First-principles data

Q: What does LDA give for Cs3RbS2 (space group P-4m2)?
A: The average electron effective mass is 0.33 mₑ.

Task: estimate the r²SCAN result for K2Mg2AsP (space group P21/m) (2 + 2 superlattice).
Answer: average electron effective mass 0.20 mₑ

Task: estimate the r²SCAN result for Ag2GaAlSe4 (space group I-42m).
Answer: average electron effective mass 0.12 mₑ

Q: What does GGA-PBEsol give for RbCsK3F5 (space group Cm)?
A: The average electron effective mass is 0.48 mₑ.

Task: estimate the GGA-PBEsol result for HfZr2SnO8 (space group P-42m).
Answer: average electron effective mass 0.88 mₑ

Task: estimate the LDA result for Tl3Ga3SeS2Te3 (space group P1) (remark: doubtful: the gap is so narrow that the bands may be inverted).
Answer: average electron effective mass 0.26 mₑ

Q: What does HISS give for Rb5CuO2Te (space group P4/mmm)?
A: The average electron effective mass is 0.58 mₑ.

Task: estimate the optB88-vdW result for LaGaSe2 (space group Pmn21) (remark: doubtful).
Answer: average electron effective mass 0.59 mₑ

Q: What does rev-vdW-DF2 give for Zn2AsN3 (space group Cmc21)?
A: The average electron effective mass is 0.19 mₑ.

Task: estimate the GGA-PBEsol result for CsLi2N (space group P1).
Answer: average electron effective mass 0.24 mₑ

Task: estimate the GGA-PBEsol result for ScGaAlN3 (space group I4mm) (remark: doubtful).
Answer: average electron effective mass 0.25 mₑ

Task: estimate the mTASK result for Be2CdZnTe4 (space group I-4).
Answer: average electron effective mass 0.36 mₑ